DFT results

1. Ni5 Pd1 (space group P-6m2, hexagonal): DFT (PBEsol) lowest zone-centre optic mode frequency (negative when imaginary) 60.21 cm⁻¹
2. Ag7Cu (space group I4/mmm), neutral O interstitial, 32-atom cell: BEEF-vdW electronic DOS in a window of about ±0.4 eV centered on the Fermi energy 0.273 states/eV per atom
3. Au2 Nb1 (space group P6/mmm, hexagonal), substitutional iron on the gold site (FeAu), sublattice concentration 1/18: DFT (r2SCAN) (remark: doubtful) total spin magnetic moment of the cell 1.766 Bohr magnetons
4. ZrRu2Si2 (space group I4/mmm), (100) surface, 8.1 Å film: vdW-DF2 electronic DOS in a window of about ±0.2 eV centered on the Fermi energy 0.631 states/eV per atom
5. Co3 Fe4 Mn2 Ni3 (space group Pm, monoclinic), substitutional zinc on the nickel site (ZnNi) (site 2 of 3), sublattice concentration 1/12: DFT (PBEsol) (remark: doubtful) cell parameter a 4.928 angstrom, b-axis lattice constant 2.464 angstrom, length of lattice vector c 10.76 angstrom, average nearest-neighbor distance at the 12-coordinate dopant site 2.522 angstrom, lattice volume change on a per-atom basis 0.968 %
6. Zn2CuGaS4 (space group I-42m): PET-MAD-S 1.6+D3(BJ) (machine-learned potential) polycrystalline shear modulus in the Voigt-Reuss-Hill approximation 32.67 GPa, Young's modulus E in the Hill approximation 86.14 GPa, c11 104.3 GPa, c12 65.69 GPa, c13 66.60 GPa, c33 104.9 GPa
7. Hf1 Pd6 Sc1 (space group P6_3/mmc, hexagonal), substitutional manganese on the scandium site (MnSc), sublattice concentration 1/4: DFT (r2SCAN) cell parameter a 5.617 angstrom, length of lattice vector c 9.175 angstrom, average nearest-neighbor distance at the 12-coordinate dopant site 2.802 angstrom, lattice volume change on a per-atom basis -0.558 %
8. Rh3 W1 (space group I4/mmm, tetragonal): DFT (r2SCAN) electronic DOS in a window of about ±0.2 eV centered on the Fermi energy 0.684 states/eV per atom